Task: estimate the transition-state theory on optB88-vdW//r²SCAN+rVV10 (no better than guessing on published processes) result for the initial uptake of SiH3(NSi2H6) with no inhibitor on bare W(110) versus amorphous Si3N4 with 4.3 NH2 and 4.3 NH per nm² (precursor at 10 Pa) (remark: r2SCAN+rVV10 missed its lab check on sticking probabilities; first steps on ideal surfaces, not a film's selectivity; one patch of a glass that a learned potential made; the slab has a lower form; this approach missed its lab check on selectivity; uptake on Si3N4 may be too low; uptake on W(110) may be too high).
Answer: log10 of the ratio of the uptake rate on W(110) to that on Si3N4 at 150 °C 8.4, log10 of the ratio of the uptake rate on W(110) to that on Si3N4 at 250 °C 7.8 and log10 of the ratio of the uptake rate on W(110) to that on Si3N4 at 350 °C 7.4